Computed values

[r2SCAN on HSE06 geometries] baddeleyite (zirconia), La–F complex (La_Zr–F_O), charge +1, spin 1/2, on the O site with 3 Zr at a mean 2.09 Å, about C1 symmetry, nucleus: O with 1 O at 2.10 Å and 4 Zr at 2.22 to 2.47 Å, 2.1 Å from the atom with the most spin (remark: a lower, rearranged state exists; in a test radical the isotropic part was over 25% off the all-electron value): isotropic ¹⁷O HFCC = -90.7 MHz, ¹⁷O anisotropic hfi parameter (A∥ − a)/2 = -70.0 MHz
[r2SCAN on HSE06 geometries] α-alumina [No. 167], Rh-on-Al substitution, charge +2, spin 1, about C1 symmetry, nucleus: O with 3 Al at 1.89 to 2.06 Å and 1 Rh at 1.90 Å, 1.9 Å from the atom with the most spin (remark: in a test radical the isotropic part was over 25% off the all-electron value): isotropic ¹⁷O HFCC = -11.8 MHz, ¹⁷O anisotropic hfi parameter (A∥ − a)/2 = -14.3 MHz
[DFT-HSE06] alpha-quartz silica, S–C complex (S_O–C_O), charge +1, spin 1/2, about C1 symmetry, nucleus: O with 2 Si at 1.58 to 1.63 Å, 3.98 Å from the atom with the most spin: isotropic ¹⁷O HFCC = -4.95 MHz, ¹⁷O anisotropic hfi parameter (A∥ − a)/2 = -2.13 MHz, electric quadrupole interaction constant eQV_zz/h of O-17 = -5.38 MHz, quadrupole asymmetry parameter = 0.37, atomic spin population (Voronoi partitioning) = 0.011 electrons, integrated s spin density inside the atomic PAW sphere = 0.001 electrons
[DD-PBE0 on HSE06 geometries] baddeleyite-type hafnium oxide, Zr–Si complex (Zr_Hf–Si_Hf), charge -1, spin 1/2, about C1 symmetry, nucleus: O with 1 Si at 1.67 Å and 2 Hf at 2.10 to 2.18 Å, 1.67 Å from the atom with the most spin: isotropic ¹⁷O HFCC = -48.7 MHz, ¹⁷O anisotropic hfi parameter (A∥ − a)/2 = -9.12 MHz, electric quadrupole interaction constant eQV_zz/h of O-17 = -2.93 MHz, atomic spin population (Voronoi partitioning) = 0.054 electrons